Compound & Space group & System & Method & Binding energy of a single interstitial H atom [eV] & Relaxation volume of one H interstitial [Å^3] & net cell magnetic moment change ΔM for one added H atom [μB] \\
\hline
Au28 In7 Li3 Zn18 & R3, No. 146 & H interstitial & r2SCAN & -0.63 & 7.9 & 0.00 \\